Calculated properties

r2SCAN meta-GGA predicts that Li substituting for Ni (6-fold site) in Ni₂Mo₃O₈ (space group P6₃mc) (substituted fraction x = 1/4) has a net spin moment of the cell of 7 μB.

r²SCAN+D3(BJ)-ATM gives Ti substituting for Sc (5-fold site) in Sc₃AlO₆ (space group C2/m) (substituted fraction x = 1/12) a net spin moment of the cell of 1 μB and a largest spin moment on one atom of 0.704 μB.

DFT (PBEsol) predicts that a neutral Pd vacancy (site 3 of 5) in NbFePd14 (space group P4/mmm) (32-atom cell) (remark: doubtful) has a net spin moment of the cell of 8.588 μB.

r2SCAN meta-GGA predicts that Ni substituting for Rh in RhPt2 (space group I4/mmm) (1 in 9) (remark: doubtful) has a net spin moment of the cell of 11.8 μB.

DFT (PBEsol) predicts that Au substituting for Zn in zinc(II) oxide (substituted fraction x = 1/18) has a net spin moment of the cell of 0.926 μB and a largest spin moment on one atom of 0.231 μB.

r²SCAN+rVV10 predicts that neutral Se on the Nb site in Na₃NbS₂Se₂ (space group Fmm2) (32-atom simulation cell) has a net spin moment of the cell of 1 μB and a largest spin moment on one atom of 0.277 μB.

DFT (PBEsol) predicts that In substituting for Ir in BaIrRhCu (space group R3m) (1 in 8) (remark: doubtful) has a net spin moment of the cell of 1.54 μB.

r2SCAN meta-GGA predicts that Ru substituting for Re in ReSTe (space group I4̄m2) (substituted fraction x = 1/8) has a net spin moment of the cell of 1.001 μB and a largest spin moment on one atom of 0.284 μB.